| crystal | symmetry | system | functional | distance from Li to C (the nearest C among the neighbors of Li and of its starting site) [Å] | stretching force constant between Li and C (the nearest C among the neighbors of Li and of its starting site) [eV/Å²] | distance from Li to C (the 2nd to 3rd nearest C among the neighbors of Li and of its starting site) [Å] | stretching force constant between Li and C (the 2nd to 3rd nearest C among the neighbors of Li and of its starting site) [eV/Å²] | distance from Li to Si (the 2 nearest Si among the neighbors of Li and of its starting site) [Å] | stretching force constant between Li and Si (the 2 nearest Si among the neighbors of Li and of its starting site) [eV/Å²] |
|---|---|---|---|---|---|---|---|---|---|
| 4H-SiC | P63mc | Li on C's site, 4H polytype, quasi-cubic (k) C site, charge +1, Li relaxed off the site, like an interstitial beside a vacancy | r2SCAN | 1.90 | 5.5 | 1.94 | 4.4 | 2.21 | 6.0 |